DFT results

* Sc2Se [P63mc], on the lattice of Sc2S: r²SCAN average nearest-neighbor distance 2.618 Å, average Se-site bond length (6 nearest neighbors) 2.619 Å
* ordered TiS<sub>0.4</sub>Se<sub>1.2</sub>Te<sub>0.4</sub> [P3m1, trigonal], -1% biaxial strain parallel to (0001): r²SCAN+SOC DOS near E<sub>F</sub> (about ±0.4 eV) 0.373 states/eV per atom
* ordered TiW<sub>0.5</sub>Mo<sub>0.5</sub>C<sub>2</sub> [P2/m, monoclinic]: PBEsol+DMFT largest screened d-shell local moment in the paramagnetic phase 0.062 Bohr magnetons, maximum short-time (τ = 0) d-shell moment 1.726 Bohr magnetons, quasiparticle mass renormalization 1.059
* ordered Zn<sub>0.5</sub>Hg<sub>0.5</sub>PbS<sub>2</sub> [P-42m, tetragonal]: r²SCAN average electron effective mass 0.30 mₑ